## GaAs, Mg–H defect pair (Mg_Ga–Hᵢ), charge -1, spin 1/2, about Cs symmetry, nucleus: As with 3 Ga at 2.41 to 2.42 Å, 1 H at 2.55 Å and 1 Mg at 2.55 Å, 2.55 Å from the atom with the most spin
DD-PBE0 on HSE06 geometries results
remark: this charge is never the stable one; not fully relaxed
quadrupole coupling eQVzz/h of ⁷⁵As: -95.3 MHz
net spin on the atom (in its Voronoi cell): 0.016 electrons